cubic caesium chloride (Pm-3m, No. 221), (110) plane strained biaxially by -4.5%, remaining dimensions unchanged | AM05 | lowest optical-branch frequency at the BZ center (negative for an imaginary mode) 96.92 cm⁻¹